According to MACE-MPA-0 (machine-learned potential), tetragonal TaCr7 in #139 (under an applied pressure of 6 GPa) has a volume of 12 Å³/atom.